Computed values

1. bare tetragonal W2N(001), of the β-Mo2N type, ordered monolayer of the thiol C4H10S (R-SH → RS* + ½ H2, R = butyl): rev-vdW-DF2 (remark: this kind of calculation missed its lab check) packing density with the lower energy per molecule (3.64 vs. 5.46) 5.46 molecules/nm²
2. adsorbate-free anatase TiO2(101), ordered monolayer of the thiol C11H25NS (R-SH → RS* + H*, R = 11-aminoundecyl, H* on a surface anion): BEEF-vdW on rev-vdW-DF2 geometries (remark: this kind of calculation missed its lab check; at one density or more, protons moved, so the layer isn't quite the equation's product) energetically most favorable coverage on a per-molecule basis (out of 2.58, 3.45 and 5.17) 2.58 molecules/nm²
3. clean tantalum (110) surface, ordered monolayer of the phosphonic acid C12H27O3P (R-PO(OH)2 → RPO3H* + ½ H2, R = dodecyl): rev-vdW-DF2 (remark: this kind of calculation missed its lab check) energetically most favorable coverage on a per-molecule basis (out of 3.72, 4.35 and 5.21) 3.72 molecules/nm²
4. bare hexagonal La2O3(0001), ordered monolayer of the phosphonic acid C12H27O3P (R-PO(OH)2 → RPO3H* + H*, R = dodecyl, H* on a surface anion): BEEF-vdW on rev-vdW-DF2 geometries (remark: this kind of calculation missed its lab check; at one density or more, protons moved, so the layer isn't quite the equation's product; at one density or more, includes a rearrangement of the surface) energetically most favorable coverage on a per-molecule basis (out of 2.99, 3.74 and 4.99) 2.99 molecules/nm²
5. clean aluminum (111) surface, ordered monolayer of the carboxylic acid C11H5F17O2 (R-COOH → RCOO* + ½ H2, R = 1H,1H,2H,2H-perfluorodecyl): BEEF-vdW on rev-vdW-DF2 geometries (remark: this kind of calculation missed its lab check) energetically most favorable coverage on a per-molecule basis (out of 2.42, 2.9 and 3.63) 2.90 molecules/nm²
6. pristine RuAl(110), ordered monolayer of the phosphonic acid C6H6F9O3P (R-PO(OH)2 → RPO3H* + ½ H2, R = 1H,1H,2H,2H-perfluorohexyl): BEEF-vdW on rev-vdW-DF2 geometries (remark: this kind of calculation missed its lab check; r2SCAN+rVV10's magnetism here may be an artefact) energetically most favorable coverage on a per-molecule basis (out of 2.28, 2.66 and 3.19) 3.19 molecules/nm²
7. bare TiN(100), ordered monolayer of the carboxylic acid C13H23F3O2 (R-COOH → RCOO* + ½ H2, R = 12,12,12-trifluorododecyl): r2SCAN+rVV10 on rev-vdW-DF2 geometries (remark: this kind of calculation missed its lab check) energetically most favorable coverage on a per-molecule basis (out of 3.2, 3.74 and 4.48) 4.48 molecules/nm²
8. bare Rh(111), ordered monolayer of the amine C18H39N (R-NH2 → RNH2*, R = octadecyl): rev-vdW-DF2 (remark: this kind of calculation missed its lab check) energetically most favorable coverage on a per-molecule basis (out of 4.02, 4.6 and 5.36) 4.02 molecules/nm²